Calculated properties

Task: estimate the r2SCAN+rVV10 result for orthorhombic AlMnTh (space group Imma, #74).
Answer: spin polarisation of the current 0.00 %, root-mean-square Fermi velocity 3.50 10⁵ m/s, lowest plasma frequency of any direction 3.24 eV, resistivity times mean free path 13.9 10⁻¹⁶ Ω m², resistivity times mean free path, along the best axis 12.1 10⁻¹⁶ Ω m² and resistivity times mean free path, along the worst axis 16.4 10⁻¹⁶ Ω m²